r²SCAN+rVV10 predicts that La3CuGeSe7 (P63) (at 300 K) has a lattice thermal conductivity of 1.8 W/(m K), an isotopically pure lattice thermal conductivity of 1.8 W/(m K), a lattice thermal conductivity in 100 nm grains of 1.2 W/(m K), a lattice thermal diffusivity of 1.1 mm²/s, an isochoric heat capacity of 1.56 MJ/(m³ K) and a heat capacity weighted anharmonic linewidth percent of frequency of 2.0.

r²SCAN+rVV10 gives CrMoSe₄ (chromium molybdenum selenide) (#187) (at 300 K) (remark: metallic, and in good metals electrons carry most of the heat; the lattice part leaves out scattering by electrons, so may be too high) a lattice thermal conductivity of 27 W/(m K), an isotopically pure lattice thermal conductivity of 29 W/(m K), a lattice thermal conductivity in 100 nm grains of 13 W/(m K), a lattice thermal diffusivity of 15 mm²/s, an isochoric heat capacity of 1.85 MJ/(m³ K) and a heat capacity weighted anharmonic linewidth percent of frequency of 0.54.

r²SCAN+U predicts that SrNiTeO₆ (#149) (at 600 K) has a lattice thermal conductivity (a) of 6.1 W/(m K), a lattice thermal conductivity (b) of 6.1 W/(m K) and a lattice thermal conductivity (c) of 2.9 W/(m K).

r²SCAN gives NaLi₃GeO₄ (#88) (at 300 K) a lattice thermal conductivity (a) of 1.9 W/(m K), a lattice thermal conductivity (b) of 1.9 W/(m K) and a lattice thermal conductivity (c) of 2.0 W/(m K).

r²SCAN+U gives Ga₂CrVO₆ (gallium chromium vanadium oxide) (#146) (at 600 K) a lattice thermal conductivity (a) of 4.4 W/(m K), a lattice thermal conductivity (b) of 4.4 W/(m K) and a lattice thermal conductivity (c) of 4.9 W/(m K).

r²SCAN gives Y₃GaS₆ (yttrium gallium sulfide) (#36) (at 300 K) a lattice thermal conductivity of 3.5 W/(m K), an isotopically pure lattice thermal conductivity of 3.5 W/(m K), a lattice thermal conductivity in 100 nm grains of 2.2 W/(m K), a lattice thermal diffusivity of 2.1 mm²/s, an isochoric heat capacity of 1.65 MJ/(m³ K) and a heat capacity weighted anharmonic linewidth percent of frequency of 1.5.

r²SCAN gives La₃BS₆ (#36) (at 300 K) a lattice thermal conductivity of 2.3 W/(m K), an isotopically pure lattice thermal conductivity of 2.3 W/(m K), a lattice thermal conductivity in 100 nm grains of 1.5 W/(m K), a lattice thermal diffusivity of 1.6 mm²/s, an isochoric heat capacity of 1.49 MJ/(m³ K) and a heat capacity weighted anharmonic linewidth percent of frequency of 1.9.

r²SCAN gives CuMnSnS₄ (copper manganese tin sulfide) (#74) (at 300 K) (remark: metallic, and in good metals electrons carry most of the heat; the lattice part leaves out scattering by electrons, so may be too high) a lattice thermal conductivity of 5.4 W/(m K), an isotopically pure lattice thermal conductivity of 5.4 W/(m K), a lattice thermal conductivity in 100 nm grains of 2.8 W/(m K), a lattice thermal diffusivity of 2.7 mm²/s, an isochoric heat capacity of 1.97 MJ/(m³ K) and a heat capacity weighted anharmonic linewidth percent of frequency of 2.7.

r²SCAN+rVV10 predicts that Hf(SeO3)2 (R3) (at 300 K) has a lattice thermal conductivity (a) of 2.5 W/(m K) and a lattice thermal conductivity (b) of 2.5 W/(m K).

r²SCAN predicts that CaMg₃O₄ (calcium magnesium oxide) (#47) (at 600 K) has a lattice thermal conductivity (a) of 6.3 W/(m K), a lattice thermal conductivity (b) of 4.7 W/(m K) and a lattice thermal conductivity (c) of 4.2 W/(m K).

r²SCAN predicts that γ-LiAlSiO₄ (at 600 K) has a lattice thermal conductivity (a) of 3.5 W/(m K), a lattice thermal conductivity (b) of 4.7 W/(m K) and a lattice thermal conductivity (c) of 3.9 W/(m K).

r²SCAN predicts that 2H-CuScO₂ (#194) (at 600 K) has a lattice thermal conductivity of 11 W/(m K), an isotopically pure lattice thermal conductivity of 11 W/(m K), a lattice thermal conductivity in 100 nm grains of 7.2 W/(m K), a lattice thermal diffusivity of 3.5 mm²/s, an isochoric heat capacity of 3.04 MJ/(m³ K) and a heat capacity weighted anharmonic linewidth percent of frequency of 3.5.

r²SCAN+rVV10 predicts that RbTbS₂ (rubidium terbium sulfide) (#166) (at 600 K) has a lattice thermal conductivity of 2.1 W/(m K), an isotopically pure lattice thermal conductivity of 2.1 W/(m K), a lattice thermal conductivity in 100 nm grains of 1.7 W/(m K), a lattice thermal diffusivity of 1.4 mm²/s, an isochoric heat capacity of 1.50 MJ/(m³ K) and a heat capacity weighted anharmonic linewidth percent of frequency of 3.8.

r²SCAN gives LiSrP (P63/mmc) (at 600 K) a lattice thermal conductivity (a) of 1.8 W/(m K), a lattice thermal conductivity (b) of 1.8 W/(m K) and a lattice thermal conductivity (c) of 1.7 W/(m K).

r²SCAN predicts that La2SiO4Te (Pbcm) (at 600 K) has a lattice thermal conductivity (a) of 1.5 W/(m K), a lattice thermal conductivity (b) of 1.6 W/(m K) and a lattice thermal conductivity (c) of 1.2 W/(m K).

r²SCAN predicts that CuZrNS (#166) (at 300 K) has a lattice thermal conductivity (a) of 3.6 W/(m K), a lattice thermal conductivity (b) of 3.6 W/(m K) and a lattice thermal conductivity (c) of 2.1 W/(m K).

r²SCAN gives Ag4GeP10 (R3m) (at 300 K) (remark: metallic, and in good metals electrons carry most of the heat; the lattice part leaves out scattering by electrons, so may be too high) a lattice thermal conductivity (a) of 1.9 W/(m K), a lattice thermal conductivity (b) of 1.9 W/(m K) and a lattice thermal conductivity (c) of 2.0 W/(m K).

r²SCAN+rVV10 gives BaCaS2 (R-3m) (at 600 K) a lattice thermal conductivity of 2.4 W/(m K), an isotopically pure lattice thermal conductivity of 2.4 W/(m K), a lattice thermal conductivity in 100 nm grains of 1.9 W/(m K), a lattice thermal diffusivity of 1.6 mm²/s, an isochoric heat capacity of 1.49 MJ/(m³ K) and a heat capacity weighted anharmonic linewidth percent of frequency of 3.9.

r²SCAN predicts that ZnInAlO₄ (zinc indium aluminum oxide) (#63) (at 300 K) has a lattice thermal conductivity of 17 W/(m K), an isotopically pure lattice thermal conductivity of 17 W/(m K), a lattice thermal conductivity in 100 nm grains of 8.7 W/(m K), a lattice thermal diffusivity of 6.4 mm²/s, an isochoric heat capacity of 2.67 MJ/(m³ K) and a heat capacity weighted anharmonic linewidth percent of frequency of 1.5.

r²SCAN gives Cu₂Mg(PO₄)₂ (#1) (at 600 K) a lattice thermal conductivity (a) of 3.5 W/(m K), a lattice thermal conductivity (b) of 2.5 W/(m K) and a lattice thermal conductivity (c) of 3.0 W/(m K).

r²SCAN gives YBO₃ (#2) (at 300 K) a lattice thermal conductivity of 3.5 W/(m K), an isotopically pure lattice thermal conductivity of 3.5 W/(m K), a lattice thermal conductivity in 100 nm grains of 2.8 W/(m K), a lattice thermal diffusivity of 1.4 mm²/s, an isochoric heat capacity of 2.42 MJ/(m³ K) and a heat capacity weighted anharmonic linewidth percent of frequency of 2.4.

r²SCAN gives the Ti-Sn compound Ti₅Sn₃ (#193) (at 300 K) (remark: metallic, and in good metals electrons carry most of the heat; the lattice part leaves out scattering by electrons, so may be too high) a lattice thermal conductivity (a) of 4.5 W/(m K), a lattice thermal conductivity (b) of 4.5 W/(m K) and a lattice thermal conductivity (c) of 8.7 W/(m K).

r²SCAN predicts that WSb₂O₆ (#4) (at 600 K) has a lattice thermal conductivity (a) of 1.8 W/(m K), a lattice thermal conductivity (b) of 1.3 W/(m K) and a lattice thermal conductivity (c) of 1.5 W/(m K).

r²SCAN+U gives CaMnP2O7 (P-1) (at 600 K) a lattice thermal conductivity (a) of 1.4 W/(m K), a lattice thermal conductivity (b) of 1.7 W/(m K) and a lattice thermal conductivity (c) of 1.5 W/(m K).